According to LAK on r2SCAN geometries, an H atom (of a hydroxyl; nearest O at 0.993 and 1.77 Å; its O has Ga at 1.87 Å (which has 4 O), In at 2.27 Å (5 O)) at an O vacancy holding two H (charge +2; as one H on metal and a hydroxyl; the missing O was bonded to 3 In and 1 Ga; nearest metals In at 2.1 Å, In at 2.2 Å, Ga at 2.3 Å, In at 2.4 Å and Ga at 3.4 Å) in glassy InGaZnO4 (remark: such values missed their lab check, which had only other elements; a learned potential made the glass) has a quadrupole coupling C_Q of ²H of 0.214 MHz and a field-gradient asymmetry η of 0.01.
According to rev-vdW-DF2, the loss of one O atom from adsorbed CO2 to the Rh(111) surface, leaving CO* and O*, at an oxygen precoverage of 9.9 atoms per nm² (1.01 nm² of surface per periodic cell) (remark: not checked against measurements; the layer rearranges into a higher form than its reference, and a lower one may exist; the search may have missed a lower arrangement of the layer) has a reaction energy (each species adsorbed separately) of 1.38 eV.
According to DFT (r2SCAN), a free-standing [100] nanowire (d = 1.16 nm) of cubic RhAl [Pm-3m, cubic] (24 atoms/cell, cell formula Al12Rh12) has a mean change in bond length on relaxing from the ideal cut of -1.1 % and a largest distance between nuclei across the wire of 11.4 Å.
According to PBEsol ΔSCF on r2SCAN+rVV10 geometries, an O atom (in C2H6AlO3; bonded to 2 O) of the adsorbed product of the step O-AlMe2* + O3 → O-AlMe(CH2-OOOH)* (earlier: AlMe3 monomer binds at O-H and loses Me as CH4) on α-cristobalite SiO2(101) with 4.9 single silanols per nm² (coverage 0.61 per nm²) (remark: not checked against measurements; the product may have lower forms; less sure, as electrons probably drifted into a level that the hole pulls down) has a core-level O 1s binding-energy shift (relative to O bonded to 2 O in gaseous O3) of -6.83 eV.
At the optB86b-vdW on r2SCAN geometries level, Al solute in trigonal Ta2C [P-3m1, trigonal] (Δμi ≤ 0 and vacancy E_f ≥ 0 as the only bounds on the rich limits, no limits from other compounds) (remark: not checked against measurements) shows an equilibrium activation energy of diffusion as an interstitial, from its most stable site (Ta-rich) of 6.94 eV and an equilibrium activation energy of diffusion as an interstitial, from its most stable site (C-rich) of 7.94 eV.
According to vdW-DF2, PH3 adsorbed on the bare (0001) facet of Co (associative (non-dissociative) adsorption at 1.19 nm⁻²) (remark: the same calculation in r2SCAN+rVV10 missed its lab check; at best metastable, as a reacted form is lower in r2SCAN+rVV10) has an adsorption energy (negative if bound) of -0.79 eV.
At the DFT (r2SCAN) level, an In atom (with a share of the trapped electrons; neighbours O at 2.12, 2.15, 2.19 and 2.29 Å; nearest metal Ga at 2.53 Å; 1.76 Å from the defect) at an O vacancy holding one H (charge -1; as H on metal; the missing O was bonded to 1 In, 2 Ga and 1 Zn; nearest metals Ga at 1.6 Å, In at 1.8 Å, Ga at 2.1 Å, Zn at 2.6 Å and Zn at 3.6 Å) in a-InGaZnO (In:Ga:Zn = 1:2:1) (remark: not checked against measurements; a learned potential made the glass; metals trap two of the electrons, and in HSE06 such forms are almost never as stable as charge +1; without the cell's charged background, about 0.2 eV higher per unit of positive charge; with the core hole its sign may differ) shows an initial-state In 1s binding-energy shift (relative to its element's mean in the defect-free film) of -0.40 eV and an initial-state In 1s binding-energy shift (relative to the same atom without the defect) of -0.01 eV.
At the rev-vdW-DF2 level, Mo substituting for Te in free-standing monolayer 2H-MoTe2 shows a most stable charge with Fermi level in mid gap of 0.00 e.
According to HISS, an O vacancy near the interface of monoclinic HfO2 with its (001) face on amorphous SiO2 (6.0 Å into the amorphous SiO2 from interface 1, total charge 0, reaction: Si-Si + a free H atom → Si• + H-Si, or a bridge of H) (remark: one path at one site in one model; not checked against measurements) has a forward barrier of 0.08 eV, a reverse barrier of 0.65 eV and a reaction energy (final less initial state) of -0.57 eV.
According to DD-PBE0, fluorine interstitial (F_i) in amorphous In-Zn oxide with In:Zn = 2:1 (fluoride site in the -1 state, F bound to 2 In (2.19, 2.22 Å), EF at the CB edge, ref. ½F2) (remark: a learned potential made the glass; not checked against measurements; one site in one model) has a formation energy (charge -1) of -3.00 eV.
At the r2SCAN + Landauer transport level, the (40-43) TB in MoP (WC structure) (remark: this method missed its lab check on pure metals' clean boundaries) shows a specific resistance of 2.11 fΩ m², a mean electron reflection probability of 58.3 % and a Landauer conductance per area of 0.2759 ×10¹⁵ S/m².
At the r2SCAN+rVV10 level, one Ru atom on free-standing monolayer h-BN with a 21.8° tilt boundary of pentagons and heptagons, with N-N bonds (where it lands from above) shows a Bader charge of Ru of 0.21 e, a Hirshfeld moment of Ru of 1.83 μB, a net spin moment of 2 μB, a shortest Ru-B distance of 2.24 Å and a shortest Ru-N distance of 2.30 Å.
At the DFT (r2SCAN) level, Zn0.67Mg0.33O:S (wurtzite, 4.17% of anion sites substituted) (fully relaxed, single Zn32Mg16O46S2 SQS, single domain) (remark: not checked against measurements) shows an elastic constant C11 of 201 GPa, an elastic constant C12 of 114 GPa, an elastic constant C13 of 101 GPa, an elastic constant C33 of 191 GPa and an elastic constant C44 of 43 GPa.
At the DFT (PBEsol) level, interstitial F in Al [Fm-3m] (in the lowest form on its migration path) (remark: this method missed its lab check) shows a relaxation volume of 13.5 Å³.
According to DFT (r2SCAN), polar orthorhombic (Pca21) Hf0.5Zr0.5O2 ((111) film at -3% biaxial strain, one quasi-random Hf16Zr16O64 cell, single domain, axis 1 the long one and 3 along the polarization as counted from fluorite) (remark: not checked against measurements) has an elastic constant C44 of 95 GPa, an elastic constant C55 of 101 GPa and an elastic constant C66 of 142 GPa.
According to ωB97M-V/SMD//B3LYP-D4, aq. HO2⁻ oxidation of GeH2(OH)-SnH3 (Ge-Sn bond, cluster model for GeSn) (3 additional explicit waters, etchant concentration 1 mol L⁻¹, via a stepwise oxidation mechanism, not the lowest route located) (remark: this method missed its lab check; rough, as a constrained structure stands in for a saddle) has a Gibbs energy barrier at 25 °C (largest rise from the reactants or any minimum reached first) of 76.3 kJ/mol.
According to PBE0-D3(BJ)/SMD//B3LYP-D4 with 12 explicit outer waters, the conversion of aqueous [Cu(H2O)6]²⁺ to [Cu(CN)(H2O)4]⁺ with uptake of one CN⁻ and loss of 2 H2O (ligand, in any protonation state: cyanide) (remark: the same calculation in ωB97M-V/SMD missed its lab check; the method's mean absolute error on like measurements is 2.2 log units) has a log10 of the binding constant at 25 °C of 13.2.
At the HSE06+rVV10 on r2SCAN+rVV10 geometries level, one Sc atom on free-standing pristine monolayer 1H-MoSe2 (where it lands, in a periodic sheet of 81 atoms) shows a highest filled level relative to the vacuum (on the atom's side) of -3.86 eV and a lowest empty level relative to the vacuum (on the atom's side) of -3.43 eV.
According to r2SCAN+rVV10, the etch step (*O)2(*SiF)SiF + F(g) → (*O)(*SiF)SiF2 + *O• (F• breaking the Si-O back bond, from the Si side; O inserted in two of its back bonds) on mono-F-terminated Si(100)-(2×1) (one F bonded to each dimer atom) (simulation cell with a 1.18 nm² cross-section parallel to the surface) (remark: not checked against measurements; other bonds change too) has a reaction energy (from the separated reactants to the product) of -4.49 eV.
According to ωB97M-V/SMD//B3LYP-D4, Si-Si bond cleavage by aqueous OH⁻ in the Si(OSiH3)(SiH3)2-SiH3 cluster model of silicon beneath its native oxide (3 additional explicit H₂O, etchant at 1 mol L⁻¹, associative reaction path) (remark: this method missed its lab check) has an electronic energy of the reactant complex relative to the separated reactants of -25.7 kJ/mol, an electronic energy of the first transition state relative to the separated reactants (Si-O forms and H transfer) of -33.6 kJ/mol, an electronic energy of the first intermediate relative to the separated reactants (adduct) of -65.6 kJ/mol, an electronic energy of the second transition state relative to the separated reactants (Si-Si breaks) of -38.4 kJ/mol, an electronic energy of the second intermediate relative to the separated reactants (with the bond broken and a new group on the center) of -58.0 kJ/mol and an electronic energy of the third transition state relative to the separated reactants (H transfer) of -51.6 kJ/mol.
According to PBE0-D3(BJ), gaseous AlH2(CF3) has a Al-H distance (centre to ligand) of 1.575 Å, a Al-C distance (centre to ligand) of 2.030 Å, an intrinsic atomic orbital charge on the central Al of 0.82 e and a Bader charge on the central Al of 2.25 e.
At the ωB97M-V//ωB97X-D3(BJ) level, the gas-phase fragmentation of precursor ion Ir(PF3)2⁺ to product ion Ir(PF3)⁺ and neutral PF3 (remark: not checked against measurements; far from the other functionals; includes a large, rough spin-orbit shift) shows a dissociation energy at 0 K of 2.03 eV.
At the TASK on r2SCAN geometries level, Se-doped GaAs (F-43m, 6.25% of As sites substituted, 1.4×10²¹ cm⁻³) (periodic neutral impurities, r2SCAN lattice of the undoped host, spin-orbit coupling neglected) (remark: not checked against measurements) shows an energy of the conduction valley at L relative to the band edge (undoped host) of 0.340 eV and a change on doping in the energy of the conduction valley at L relative to the band edge of 0.061 eV.
According to ωB97M-V//r2SCAN+rVV10, the reaction O-H* + BuCN → O-(BuCN·H)* (BuCN = pentanenitrile) on amorphous HfO2 film surface with an areal OH density of 6.7/nm² (cell footprint 1.19 nm²) (remark: r2SCAN+rVV10 missed its lab check on barriers; one patch of a glass that a learned potential made) has an activation barrier (from the adsorbed state) of 1.63 eV and a transition-state energy (relative to the separated reactants) of 0.41 eV.
According to rev-vdW-DF2, AlCl adsorbed on Al-terminated θ-CuAl2(001) (1.46 nm² of surface per periodic cell) (remark: at best metastable in rev-vdW-DF2) has a work function (10.9 per nm²) of 5.80 eV and a mean Bader charge per adsorbate (10.9 per nm²) of 0.07 e.
According to dielectric-dependent r2SCAN hybrid on r2SCAN geometries, S on C's site at the C core of the basal 30° Shockley partial in SiC [P63mc] (4H polytype, Burgers vector 1/3⟨1-100⟩, line along ⟨11-20⟩, glide plane (0001), core structure: glide set, with its core atoms paired along the line, one defect per 12.3 Å of line) (remark: the same calculation in r2SCAN missed its lab check in Si) has a binding energy to the dislocation (positive if they attract, Fermi level at mid-gap, charge 0 at the core and +2 in the bulk) of 2.16 eV.
According to r2SCAN+rVV10, an As interstitial defect (As_i) in wurtzite CdS [P63mc, hexagonal] (remark: this charge state isn't settled) has a distance from the As atom to its nearest neighbour, S (charge +3) of 2.34 Å, a distance from the As atom to its nearest neighbour, S (charge +1) of 2.30 Å, a distance from the As atom to its nearest neighbour, S (charge 0) of 2.26 Å and a distance from the As atom to its nearest neighbour, S (charge -1) of 2.29 Å.
According to scalar-relativistic LDA, a two-atom system of uncharged Ne and Na in free space (most stable electronic state found within the spin-unrestricted approach) (remark: unlike r2SCAN's) has a net number of unpaired spins (0.45 Å apart) of 1 and a net number of unpaired spins (0.5 Å apart) of 1.
According to r2SCAN+rVV10, Cl2 adsorbed on Si0.5Ge0.5(100)-(2×1), with one H on each dimer atom (coverage 0.82 per nm², intact) (remark: not checked against measurements; one random arrangement of the alloy; at best metastable, as a reacted form is lower in r2SCAN+rVV10) has an adsorption energy (negative if bound) of -0.30 eV.
At the ωB97M-V/SMD//B3LYP-D4 level, the second intermediate in the cleavage of the Si–Ge bond of the SiGe cluster model SiH2(GeH3)-GeH3 by H2F3⁻ in aqueous solution (3 further explicit waters, etchant at 1 mol/L, associative path; at this point: with the bond broken and a new group on the center) shows a Si-Ge Wiberg bond order (bond to the leaving group) of 0.08, an intrinsic atomic orbital charge on the central Si of 0.86 e, an intrinsic atomic orbital charge on the leaving Ge of -0.31 e and a Si-F Wiberg bond order (new bond) of 0.52.
At the transition-state theory on rev-vdW-DF2//r2SCAN+rVV10 level, the reaction O-H* + AlMe3 → O-AlMe2* + CH4 (AlMe3 = trimethylaluminium) at a full inhibitor layer of bis(dimethylamino)dimethylsilane (bound by SiMe2(NMe2)2 + H* → SiC4H12N* + C2H7N; 1.8 per nm²), less one molecule per cell, on amorphous Al2O3 with 7.2 OH per nm² (1.11 nm² cell, gas at 10 Pa) (remark: not checked against measurements; one patch of a glass that a learned potential made; the slab has a lower form; with estimated vibrations) shows a log10 of the net rate per site in s⁻¹, ignoring competing reactions (150 °C) of 4.1, a log10 of the net rate per site in s⁻¹, ignoring competing reactions (250 °C) of 4.4 and a log10 of the net rate per site in s⁻¹, ignoring competing reactions (350 °C) of 4.1.
According to HISS, ordinary Ge–Ge bond in the vicinity of the Ge(001)/GeO2 interface (1.1 Å into the Ge from interface 1, total charge 0, reaction: Ge-Ge + H2 → Ge-H + H-Ge) (remark: one path at one site in one model; the reactants have a lower arrangement; not checked against measurements) has an energy of the initial state relative to the neutral site alone and H2 in the gas of 0.73 eV.